Calculated properties

cubic K$_2$MnI$_6$ (potassium manganese iodide) (No. 225) by HSE06 hybrid DFT => volume per atom 41 Å³ per atom
cubic ordered Mg$_{0.25}$Cd$_{0.75}$Te (No. 215), Cu-on-Cd substitution, 1/12 substitution by DFT (PBEsol) => calculated max. energy gap near E$_F$ 0.963 eV, calculated electronic gap between occupied and empty levels 0.000 eV